Simulation summary

Crystal; Space group; System; Theory; Result
Hf2Si; I4/mcm; -; phonons alone in PBEsol, at 300 K; mean free path of electrons at 300 K 9.4 nm
Rb₂CaO₂; Ibam; -; at 0 K, the Pockels tensor; "largest clamped Pockels coefficient r 0.00 pm/V; largest clamped n³r over the permittivity along the field 0.00 pm/V; clamped n³r in the best direction 0.0 pm/V"
GaTeI; Pna2₁; gap: own, wavelength: 589, thickness: 500; r²SCAN with independent particles and rev-vdW-DF2's gap, at long wavelengths; "long-wave refractive index by independent particles 2.83; long-wave birefringence by independent particles 0.084"
TiOBr; Pmmn; -; HSE06+D3; "largest atomic moment 0.67 μB; magnetisation 0.00 T; lead of parallel spins over the best other order -13 meV per magnetic atom"
LiMg₂In₂; Cmcm; -; a learned potential, on slabs that it relaxed and DFT didn't; "mean surface energy of the equilibrium shape, from slabs that a learned potential relaxed and DFT didn't 0.68 J/m²; share of the equilibrium shape on its main form of face, from slabs that a learned potential relaxed and DFT didn't 32 %; flatness of the equilibrium shape, from slabs that a learned potential relaxed and DFT didn't 1.07; elongation of the equilibrium shape, from slabs that a learned potential relaxed and DFT didn't 1.01; sphericity of the equilibrium shape, from slabs that a learned potential relaxed and DFT didn't 0.94"
CdZnP2S6; R3; -; r²SCAN+rVV10; "density 3.46 g/cm³; energy above competing phases 2 meV/atom; cohesive energy 3.39 eV/atom"
Li2SiO3; Cmc21; -; r²SCAN+rVV10; magnetic moment 0.00 μB per atom
TiNbCu; I4mm; element: Cu; r²SCAN+rVV10; "field gradient Vzz at Cu -3.24 10²¹ V/m²; asymmetry η of the gradient at Cu 0.00; quadrupole coupling of ⁶³Cu 17.24 MHz; quadrupole resonance frequency of ⁶³Cu 8.62 MHz"